Simulation summary

Task: estimate the r2SCAN+rVV10 result for wurtzite AlN alloyed with Ca and Zr at 8.33% and 8.33% of the cation sites, respectively ((0001) film, +3% epitaxial strain, one Al40Ca4Zr4N48 SQS supercell, single-domain state).
Answer: clamped-ion contribution to the piezoelectric constant e33 -0.31 C m⁻², e33 (internal-strain contribution) 2.81 C m⁻² and clamped-ion elastic stiffness C33 373 GPa

Q: What does r2SCAN+rVV10 give for polar orthorhombic (Pca21) ZrO2 with Y on 3.12% of the cation sites and F on 1.56% of the anion sites (stress-free, one quasi-random Zr31YO63F cell, single domain, axis 1 the long one and 3 along the polarization as counted from fluorite)?
A: The clamped-ion contribution to the piezoelectric constant e33 is 0.64 C m⁻², the e33 (internal-strain contribution) is -2.25 C m⁻² and the clamped-ion elastic stiffness C33 is 417 GPa.

Q: What does r2SCAN+rVV10 give for wurtzite Al0.67Sc0.33N with Zn on 8.33% of the cation sites and Si on 8.33% of the cation sites (stress-free, one quasi-random Al24Sc16Si4Zn4N48 cell, single domain)?
A: The clamped-ion contribution to the piezoelectric constant e33 is -0.59 C m⁻², the e33 (internal-strain contribution) is 3.10 C m⁻² and the clamped-ion elastic stiffness C33 is 373 GPa.

Q: What does r2SCAN+rVV10 give for Be-doped polar orthorhombic ZrO2 (Pca2₁) with Be on 3.12% of cation sites and charge-compensating vacancies on 1.56% of O sites (biaxially strained (0%) (111) film, one Zr31BeO63 special quasi-random supercell, monodomain state, direction 1 the long axis and direction 3 the polar axis, with P measured from fluorite) (remark: functionals disagree widely)?
A: The clamped-ion contribution to the piezoelectric constant e33 is 0.63 C m⁻² and the e33 (internal-strain contribution) is -2.84 C m⁻².